Computed values

Crystal; Case; Method; Calculated energy band gap [eV]
MoSeTe; 2D sheet; HSEsol; 1.8